First-principles data

The initial uptake of tetrakis(dimethylamido)hafnium after the inhibitor benzotriazole (100 Pa; a full layer wherever it stays) on adsorbate-free W(110) against non-crystalline Si3N4 with 4.3 NH2 and 4.3 NH per square nanometre (precursor partial pressure 10 Pa) was studied in transition-state theory on optB88-vdW//r²SCAN+rVV10 (no better than guessing on published processes) (remark: r2SCAN+rVV10 missed its lab check on sticking probabilities; first steps on ideal surfaces, not a film's selectivity; one patch of a glass that a learned potential made; the limits are for a further step that takes 1 s or no time; the slab has a lower form; this approach missed its lab check on selectivity; uptake on Si3N4 may be too low; uptake on W(110) may be too high), where its lower limit of log10 of the uptake rate on W(110) over that on Si3N4 (150 °C) equals 38.2, its lower limit of log10 of the uptake rate on W(110) over that on Si3N4 (250 °C) equals 31.3, its lower limit of log10 of the uptake rate on W(110) over that on Si3N4 (350 °C) equals 26.3, its upper limit of log10 of the uptake rate on W(110) over that on Si3N4 (150 °C) equals 49.2, its upper limit of log10 of the uptake rate on W(110) over that on Si3N4 (250 °C) equals 40.2 and its upper limit of log10 of the uptake rate on W(110) over that on Si3N4 (350 °C) equals 33.7.